First-principles data

Within r2SCAN+rVV10, a-Zr-Sc-Sr-O (cation ratio Zr:Sc:Sr = 57:35:8) (remark: a learned potential made the glass) is found to have a minimum thermal conductivity κ_min at 300 K from the Cahill model of 1.1 W/m-K, a κ_min (Cahill-Pohl, high-T limit) of 1.3 W/m-K, a longitudinal acoustic velocity of 6.06 km s⁻¹ and a shear wave velocity of 3.18 km s⁻¹. Within r2SCAN+rVV10, a-B:H (20 at.% H, 1.748 g/cc) (remark: a learned potential made the glass; the alloy has partly unmixed) is found to have a minimum thermal conductivity κ_min at 300 K from the Cahill model of 1.8 W/m-K, a κ_min (Cahill-Pohl, high-T limit) of 3.0 W/m-K, a longitudinal acoustic velocity of 9.97 km s⁻¹ and a shear wave velocity of 6.22 km s⁻¹. Within r2SCAN+rVV10, a-Si-Y-Al-O (cation ratio Si:Y:Al = 72:18:10) (remark: a learned potential made the glass) is found to have a minimum thermal conductivity κ_min at 300 K from the Cahill model of 1.0 W/m-K, a κ_min (Cahill-Pohl, high-T limit) of 1.2 W/m-K, a longitudinal acoustic velocity of 5.59 km s⁻¹ and a shear wave velocity of 3.26 km s⁻¹. Within r2SCAN+rVV10, a-Sn-Ga-Hf-O (cation ratio Sn:Ga:Hf = 51:30:19) (remark: a learned potential made the glass) is found to have a minimum thermal conductivity κ_min at 300 K from the Cahill model of 0.98 W/m-K, a κ_min (Cahill-Pohl, high-T limit) of 1.1 W/m-K, a longitudinal acoustic velocity of 5.22 km s⁻¹ and a shear wave velocity of 2.74 km s⁻¹. a-Hf24.7Al12.2O54.3N8.8 was studied in r2SCAN+rVV10 (remark: a learned potential made the glass), where its minimum thermal conductivity κ_min at 300 K from the Cahill model equals 0.99 W/m-K, its κ_min (Cahill-Pohl, high-T limit) equals 1.1 W/m-K, its longitudinal acoustic velocity equals 5.08 km s⁻¹ and its shear wave velocity equals 2.70 km s⁻¹. Within r2SCAN+rVV10, amorphous C46Si24H19N11 at 2.777 g/cm³ (remark: a learned potential made the glass) is found to have a minimum thermal conductivity κ_min at 300 K from the Cahill model of 1.8 W/m-K, a κ_min (Cahill-Pohl, high-T limit) of 3.2 W/m-K, a longitudinal acoustic velocity of 11.0 km s⁻¹ and a shear wave velocity of 6.24 km s⁻¹. Within r2SCAN+rVV10, a-Si-Al-O (cation ratio Si:Al = 57:43) (remark: a learned potential made the glass) is found to have a minimum thermal conductivity κ_min at 300 K from the Cahill model of 1.1 W/m-K, a κ_min (Cahill-Pohl, high-T limit) of 1.4 W/m-K, a longitudinal acoustic velocity of 6.37 km s⁻¹ and a shear wave velocity of 3.68 km s⁻¹. a-Si0.132C0.868:H (32 at.% H, 2.151 g/cc) was studied in r2SCAN+rVV10 (remark: a learned potential made the glass), where its minimum thermal conductivity κ_min at 300 K from the Cahill model equals 1.8 W/m-K, its κ_min (Cahill-Pohl, high-T limit) equals 3.0 W/m-K, its longitudinal acoustic velocity equals 9.97 km s⁻¹ and its shear wave velocity equals 5.57 km s⁻¹. a-Si0.831C0.169:H (29 at.% H, 2.250 g/cc) was studied in r2SCAN+rVV10 (remark: a learned potential made the glass; the alloy has partly unmixed), where its minimum thermal conductivity κ_min at 300 K from the Cahill model equals 1.2 W/m-K, its κ_min (Cahill-Pohl, high-T limit) equals 1.5 W/m-K, its longitudinal acoustic velocity equals 7.46 km s⁻¹ and its shear wave velocity equals 4.11 km s⁻¹. amorphous germanium-selenium (14 at.% Ge and 86 at.% Se) was studied in r2SCAN+rVV10 (remark: a learned potential made the glass; its conductivities tend to be high), where its minimum thermal conductivity κ_min at 300 K from the Cahill model equals 0.23 W/m-K, its κ_min (Cahill-Pohl, high-T limit) equals 0.23 W/m-K, its longitudinal acoustic velocity equals 2.03 km s⁻¹ and its shear wave velocity equals 1.07 km s⁻¹. Within r2SCAN+rVV10, amorphous Ge25Sb25Se50 (remark: a learned potential made the glass; its conductivities tend to be high) is found to have a minimum thermal conductivity κ_min at 300 K from the Cahill model of 0.31 W/m-K, a κ_min (Cahill-Pohl, high-T limit) of 0.32 W/m-K, a longitudinal acoustic velocity of 2.56 km s⁻¹ and a shear wave velocity of 1.41 km s⁻¹. Within r2SCAN+rVV10, a-(Ge0.55Si0.45)O2 (remark: a learned potential made the glass; the cells have voids) is found to have a minimum thermal conductivity κ_min at 300 K from the Cahill model of 0.80 W/m-K, a κ_min (Cahill-Pohl, high-T limit) of 0.87 W/m-K, a longitudinal acoustic velocity of 4.49 km s⁻¹ and a shear wave velocity of 2.70 km s⁻¹.